DFT results

compound & space group & system & method & distance from the As atom to its nearest neighbour, B (charge -3) [Å] & displacement of the As atom from the lattice site (charge -3) [Å] \\
\hline
boron carbide (B4C) & Cm & As atom occupying a C lattice site, substitutional site 2a, coordination number 6 with B ligands, mean bond length at the site 1.74 Å & DD-RSH-CAM & 1.91 & 0.66 \\